Simulation summary

## gas-phase dissociative ionization e⁻ + Mg(SMe)2 → Mg(SMe)⁺ + SMe + 2 e⁻
r²SCAN-D4//ωB97X-D3(BJ) results
remark: not checked against measurements
reaction threshold energy from thermochemistry at 0 K: 10.16 eV

## reaction 3 Rh(acac)3(g) + 8 SiH3Cl(g) → Rh3Si4(s) + 9 CH3CCH(g) + 4 SiCl2(g) + 63/8 CH2CO(g) + 9/4 CO2(g) + 12 H2(g) + 45/8 H2O(g), acac: acetylacetonate
optB88-vdW//rev-vdW-DF2 results
remark: this method missed its lab check, putting depositions too far uphill
ΔE_elec of reaction: 28.77 eV
Gibbs free energy change at 200 °C for gaseous reactants and products each at 1 bar: 4.04 eV
Gibbs free energy change at 300 °C for gaseous reactants and products each at 1 bar: -0.55 eV
Gibbs free energy change at 400 °C for gaseous reactants and products each at 1 bar: -5.12 eV

## an adlayer of MeCp on Al/Sc-terminated Al3Sc(111), 2.03 nm² cell
RPBE//rev-vdW-DF2 results
remark: not checked against measurements; the surface itself rearranges
average formation energy per adsorbate at a coverage of 2.5 nm⁻², relative to gas-phase CH4 and H2: 7.00 eV
average formation energy per adsorbate at a coverage of 3.0 nm⁻², relative to gas-phase CH4 and H2: 7.20 eV
average formation energy per adsorbate at a coverage of 3.4 nm⁻², relative to gas-phase CH4 and H2: 7.46 eV
average formation energy per adsorbate at a coverage of 3.9 nm⁻², relative to gas-phase CH4 and H2: 7.82 eV

## amorphous In-Ga-O with In:Ga = 2:1, In atom (bonded to 5 O; 3.60 Å from the defect) at an O vacancy (charge 0; the missing O was bonded to 1 In and 2 Ga; nearest metals Ga at 2.0 Å, In at 2.1 Å, Ga at 2.3 Å, In at 2.4 Å and In at 3.2 Å)
DFT (r2SCAN) results
remark: such values missed their lab check, which had only other elements; a learned potential made the glass
¹¹⁵In NQCC (C_Q): 165 MHz
EFG asymmetry parameter η: 0.28

## SiHCl3 on Ni/Si-terminated NiSi(111)
r²SCAN+rVV10//rev-vdW-DF2 results
remark: the same calculation in rev-vdW-DF2 missed its lab check
adsorption energy (negative values indicate binding): -0.42 eV
ΔEf (vs. HCl(g), SiH4(g), H2(g)): -2.96 eV

## surface-hydroxylated m-ZrO2(-111) (4.5 OH_br/nm²), surface O atom (bonded to H and Zr, and to Hf of the adsorbate; 0.8 Å above the adsorbate-free surface's top heavy atom) beside reacted Hf(NEtMe)4 (turned into C12H33HfN4 (with H from the slab, on O and Zr)), adsorbed at an areal density of 0.75/nm²
r²SCAN+rVV10 results
remark: other products may be lower
r(O-H): 0.96 angstrom
r(O-Zr): 2.16 angstrom
interatomic distance of the O-Hf bond (substrate to adsorbate): 2.10 angstrom

## SiH3OCH3* → SiH2OCH3* + H* on the Si-terminated NbSi2(10-12) surface
harmonic transition-state theory on r²SCAN+rVV10//rev-vdW-DF2 results
remark: the same calculation in rev-vdW-DF2 missed its lab check on barriers; the surface itself rearranges
log10 of the reverse rate coefficient in s⁻¹ per surface site at 300 °C, for unit coverages of the reacting species: 7.5

## Y5Ir2 [C2/c, monoclinic], relaxed using the r2SCAN functional, b the shortest axis and a the longest
PBEsol + Boltzmann transport with a constant relaxation time results
remark: the same calculation in r2SCAN missed its lab check on Hall coefficients for a constant mean free path; a component's sign depends on the scattering that is assumed
directionally averaged low-field Hall coefficient R0 at T = 295 K: -4.44 ×10⁻¹⁰ m³/C

## bare Mo(110) surface, benzaldehyde adsorbed, 1.12 nm² supercell
RPBE//r²SCAN+rVV10 results
remark: not checked against measurements
molecular E_ads, negative for exothermic adsorption: -2.13 eV

## InGaZnO4 (IGZO) [P2/m, monoclinic], gallium-vacancy pair (Ga_Zn–v_O), cation-ordered structure, O site coordinated by 3 In + 1 Zn (mean distance 2.12 Å), total magnetic moment 0 μB for q = +3 and 1 μB for q = +2
r²SCAN + one-dimensional multiphonon theory with HSE06 coupling results
remark: one charge is never the lowest (negative U); the pair isn't bound at some charges; the repulsion is overstated; such values missed their lab check badly, and real capture can be far faster
direct non-radiative multiphonon capture cross-section for holes at 300 K, defect initially in charge state +2: 7.2e-24 cm²

## neutral F atom interacting with a neutral Rh atom in vacuum, lowest state found, impact parameter b = 0, vs. Ecm
scalar-relativistic r²SCAN results
remark: not checked against measurements
internuclear separation at closest approach for E = 1000 eV: 0.4647 angstrom
internuclear separation at closest approach for E = 3000 eV: 0.3035 angstrom

## F-transfer step from adsorbed Al(CH3)3F to the W(110) surface, Al(CH3)3F* → Al(CH3)3* + F*
RPBE//rev-vdW-DF2 results
remark: this method puts whole depositions too far uphill; a pose with a barely broken bond is lower
ΔE_rxn (species adsorbed separately): -0.04 eV

## Al-terminated θ-CuAl2(001) surface with one Al atom at 2.3 Å depth replaced by Zr
rev-vdW-DF2 results
height of Zr relative to the top atomic plane of the clean surface: -2.20 angstrom
Zr off-centering distance: 0.13 angstrom
r(Zr–nearest Cu): 2.70 angstrom
r(Zr–nearest Al): 2.86 angstrom
Bader charge of the zirconium atom: 1.08 e
largest host-lattice atomic displacement u_max: 0.33 angstrom

## CH3N(CH2)CH2CH2N(CH3)CH3 on Co/Si-terminated CoSi(100)
rev-vdW-DF2 results
remark: this method missed its lab check
ΔEf (vs. CH4(g), NH3(g), H2(g)): 4.22 eV

## LiCa2Si3 [Pnnm, orthorhombic], r²SCAN geometry, c < a < b setting
DFT (PBEsol) results
areal ballistic conductance for transport normal to the (111) plane: 0.268 ×10¹⁵ S/m²

## (111)-oriented silicon in which every top surface atom carries one H atom, etch step (*Si)GeF3 + HCl(g) → *SiH + GeClF3(g) (HCl breaking the last Ge-Si back bond), 1.15 nm² surface cell
HSE06-D3(BJ)//r²SCAN+rVV10 with a ωB97M-V cluster correction results
remark: r2SCAN+rVV10 missed its lab check on barriers; a lower path may exist
E_act (adsorbed reactants → TS): 2.35 eV
energy of the transition state with respect to the infinitely separated reactants: 2.10 eV
transition-state energy relative to the adsorbed products: 2.11 eV